First-principles data

| Compound | Symmetry | Case | Functional | Remark | Result |
|---|---|---|---|---|---|
| WMo₃S₃Te₅ | Pm | +1.6% biaxial strain parallel to (001) | r²SCAN | - | hole effective mass (harmonic mean over directions) 1.311 mₑ |
| ordered W₀.₇₅Mo₀.₂₅S₂ | Imm2 | +2% biaxial strain parallel to (010) | PBE+D3(BJ) | - | hole effective mass (harmonic mean over directions) 0.597 mₑ; strain energy 12.05 meV/atom; average of the two in-plane principal stresses (tension taken as positive) 5.534 GPa |
| Pb₈Cd₂S₅Te₅ | Cm | [100] axis strained uniaxially by -1% | r²SCAN | doubtful | hole effective mass (harmonic mean over directions) 0.500 mₑ |
| ordered W₀.₂₅Mo₀.₇₅O₃ | - | atomically thin sheet, +1% in-plane biaxial strain | GLLB-SC | - | hole effective mass (harmonic mean over directions) 1.433 mₑ |
| Al₈Te₄Se₃S | P3m1 | -2.4% biaxial strain parallel to (0001) | r2SCAN+D3(BJ) | - | hole effective mass (harmonic mean over directions) 0.328 mₑ; strain energy 11.36 meV/atom; average of the two in-plane principal stresses (tension taken as positive) -2.838 GPa |
| K2SbNbO6 | Pmm2 | - | GGA-PBEsol | doubtful | hole effective mass (harmonic mean over directions) 1.184 mₑ |
| CPH₆F | - | atomically thin sheet | r²SCAN | - | hole effective mass (harmonic mean over directions) 2.981 mₑ |
| α-trisilicon tetranitride | P31c | -1% biaxial strain parallel to (112̄0) | GGA-PBEsol | doubtful | hole effective mass (harmonic mean over directions) 1.329 mₑ |
| GeP (germanium monophosphide) | - | atomically thin sheet, +0.5% in-plane biaxial strain | r²SCAN | - | hole effective mass (harmonic mean over directions) 3.211 mₑ; strain energy 0.420 meV/atom; mean in-plane stress (σxx + σyy)/2 (negative in compression) 0.532 N/m |
| Pb₂ZrTiO₆ (lead zirconate titanate 50/50) | P4/mmm | under 9 GPa | GGA-PBE | - | hole effective mass (harmonic mean over directions) 0.433 mₑ |
| CdSSe₄ | Pmn2₁ | - | GGA-PBE | - | hole effective mass (harmonic mean over directions) 0.684 mₑ |
| indium gallium aluminum phosphide InGa₃Al₂P₆ | R3 | - | GGA-PBEsol | - | hole effective mass (harmonic mean over directions) 0.297 mₑ; shear modulus (VRH average) 45.00 GPa; Young's modulus (Voigt–Reuss–Hill average) 114.0 GPa; c11 146.4 GPa; c12 54.13 GPa |
| indium aluminum oxide InAlO₃ | R3 | - | LAK | doubtful | hole effective mass (harmonic mean over directions) 2.720 mₑ |
| ordered ZnSe₀.₅Te₀.₅ | Pm | -0.75% biaxial strain parallel to (001) | r²SCAN | - | hole effective mass (harmonic mean over directions) 0.256 mₑ; strain energy 1.260 meV/atom; average of the two in-plane principal stresses (tension taken as positive) -0.903 GPa |
| HfZr2SiO8 | C2/m | - | SCAN | - | hole effective mass (harmonic mean over directions) 2.376 mₑ |
| spinel Y₂CaS₄ | - | - | LAK | doubtful | hole effective mass (harmonic mean over directions) 1.000 mₑ |
| yttrium barium niobium oxide YBa₂NbO₆ | P4/mmm | - | GGA-PBE | doubtful: the gap is so narrow that the bands may be inverted | hole effective mass (harmonic mean over directions) 0.724 mₑ |
| scandium bismuth aluminum oxide ScBi₂AlO₆ | R3 | +1% biaxial strain parallel to (0001) | GGA-PBEsol | doubtful | hole effective mass (harmonic mean over directions) 2.025 mₑ |
| h-BN | P63/mmc | -0.8% uniaxial strain along [1-100] | rev-vdW-DF2 | doubtful | hole effective mass (harmonic mean over directions) 1.143 mₑ |
| BiSbSe₂Te | R3m | - | PBE+D3(BJ) | - | hole effective mass (harmonic mean over directions) 0.129 mₑ; shear modulus (VRH average) 24.63 GPa; Young's modulus (Voigt–Reuss–Hill average) 61.21 GPa; c11 83.60 GPa; c12 24.11 GPa |
| tin magnesium sulfide SnMgS₂ | P4mm | - | GGA-PBEsol | - | hole effective mass (harmonic mean over directions) 0.713 mₑ |
| Zn₂SnGeN₄ | Pc | -1.5% biaxial strain parallel to (010) | GGA-PBE | - | hole effective mass (harmonic mean over directions) 0.294 mₑ; strain energy 5.227 meV/atom; average of the two in-plane principal stresses (tension taken as positive) -4.231 GPa |
| GaAlPSb | Pmm2 | - | PBE+D3(BJ) | doubtful: the gap is so narrow that the bands may be inverted | hole effective mass (harmonic mean over directions) 0.135 mₑ |
| BaSrTi₂O₆ (BST 50/50) | I4mm | [100] axis strained uniaxially by +4.5% | GLLB-SC | - | hole effective mass (harmonic mean over directions) 1.379 mₑ |
| W2S3Te | Pmc21 | -1.2% uniaxial strain along [100] | PBE+D3(BJ) | - | hole effective mass (harmonic mean over directions) 0.874 mₑ; strain energy 1.924 meV/atom; uniaxial stress (tension positive) -2.619 GPa |
| ordered W₀.₇₅Mo₀.₂₅Se₂ | Imm2 | -0.75% biaxial strain parallel to (010) | GFN1-xTB (tight binding) | - | hole effective mass (harmonic mean over directions) 0.831 mₑ; strain energy 1.264 meV/atom; average of the two in-plane principal stresses (tension taken as positive) -1.447 GPa |
| BiBr₃ (bismuth tribromide) | P6₃22 | (0001) in-plane biaxial strain of -4.5%, no out-of-plane cell relaxation | r2SCAN+D3(BJ) | - | hole effective mass (harmonic mean over directions) 2.228 mₑ; strain energy 31.80 meV/atom; average of the two in-plane principal stresses (tension taken as positive) -3.852 GPa |
| strontium calcium hafnium oxide Sr₂CaHf₂O₇ | I4mm | - | vdW-DF-cx | - | hole effective mass (harmonic mean over directions) 1.367 mₑ |
| InAlN2 | P3m1 | +0.5% biaxial strain in the (0001) plane | GGA-PBEsol | - | hole effective mass (harmonic mean over directions) 0.400 mₑ; strain energy 0.622 meV/atom; average of the two in-plane principal stresses (tension taken as positive) 1.478 GPa |
| Pb₃Sn₂S₂Se₃ | R3m | - | GGA-PBE | - | hole effective mass (harmonic mean over directions) 0.160 mₑ; shear modulus (VRH average) 15.03 GPa; Young's modulus (Voigt–Reuss–Hill average) 39.61 GPa; polycrystalline Poisson's ratio ν (Hill average) 0.318; polycrystalline longitudinal sound velocity 2.875 km/s |
| ordered Sn₀.₁₂₅Si₀.₈₇₅C | P3m1 | - | GLLB-SC | - | hole effective mass (harmonic mean over directions) 0.697 mₑ |
| PbTiO3 | Pm-3m | on the lattice of PbHfO3 | revPBE | - | hole effective mass (harmonic mean over directions) 0.501 mₑ |